Calculated properties

Formula  Space group  Case  Method  Remark  Result
tBuOH adsorbed on fluorinated α-Al2O3(0001), with 15.3 bridging F per nm²  -  molecular adsorbate, areal density 0.73 nm⁻²  RPBE-D3//r2SCAN+rVV10  not checked against measurements  energy of adsorption, negative when adsorption is favorable -0.30 eV
Al5Mo  #167  Cl-for-Al substitution, 12c sublattice of Al  RPBE + defect scattering theory  not checked against measurements  direction-averaged residual resistivity per atomic percent in the dilute limit 40.5 μΩ cm per at.%